N2O adsorbed on H-terminated Si(100)-(2×1) with one H per dimer atom, coverage 0.85 per nm², reacted: split into N2 (unbound) and O (on Si), 1 N-O bond opened by ωB97M-V//r2SCAN+rVV10 (remark: not checked against measurements; other products may be lower) -> adsorption energy with surface reaction, referenced to the gas-phase molecule (exothermic negative) -5.20 eV